- V4Cr3Fe2 (space group P-3m1): r2SCAN+SOC magnetic anisotropy energy density 0.20 MJ/m³, anisotropy energy E_ani 0.016 meV per magnetic atom